Simulation summary

formula & space group & system & theory & change in net spin moment caused by a single vacancy [μB] \\
\hline
Ba₂CoNbO₆ & I4/mmm, #139 & V(O)× center & DFT (r2SCAN) & -2 \\
Y₄HfNb₂O₁₂ & C2/m, #12 & V(Y)× center & DFT (r2SCAN) & 1 \\
RbZr₂N₃ & P3̄m1, #164 & V(N)× center & DFT (r2SCAN) & 0.00 \\
beta-Li3TaO4 & C2/c & neutral Ta vacancy & DFT (r2SCAN) & 1 \\
Mg₆VMn₃Fe₅H₃₀ & P1, #1 & Vac(Mn)× center & DFT (r2SCAN) & 5 \\
Sn₂W₈Se₁₁S₁₂ & P3̄, #147 & V(W)× center & r2SCAN+rVV10 & 0.00 \\
beta-BiNbO₄ & - & V(O)× center & DFT (r2SCAN) & 0.00 \\
Gd₂Pd₂O₇ & Imma, #74 & V(O)× center & DFT (r2SCAN) & 0.00 \\
CuHg₂InSe₄ & Cm, #8 & V(Cu)× center & r2SCAN+rVV10 & 0.00 \\
Sc₂ZrN₃ & Immm, #71 & V(N)× center & DFT (r2SCAN) & 0.00 \\
Al18AsN17 & Fmm2 & neutral N vacancy & DFT (r2SCAN) & 1 \\
LiCaLu₃₁O₄₆ & P1, #1 & V(Lu)× center & DFT (r2SCAN) & 1 \\
MgMnHfO₄ & P4₁22, #91 & V(O)× center & r2SCAN+U & 0.00 \\
Sr2CrWO6 & I4/m & neutral O vacancy & DFT (r2SCAN) & 0.00 \\
Sc₂Nb₅C₅ & P1̄, #2 & V(C)× center & DFT (r2SCAN) & 0.00 \\
Cd6Te5S & Cm & neutral Cd vacancy & r2SCAN+rVV10 & 0.00 \\